We ran r²SCAN+rVV10+SOC on orthorhombic Pb4SSe4Sr in Immm, No. 71 and found that its ΔH_mix relative to SrPb4Se5 (Immm) and SrPb4S5 (Immm) is 1.194 meV atom⁻¹.